formula	space group	case	theory	result
monoclinic Sn$_3$S$_2$Se$_4$	Cm	(001) biaxial strain, ε = +1.5%	HSE06+D3(BJ)	calculated lowest direct bandgap 1.520 eV
IrTaO4	I41md	-	r2SCAN meta-GGA	direction-averaged hole mass m$_h$ (harmonic mean) 1.242 mₑ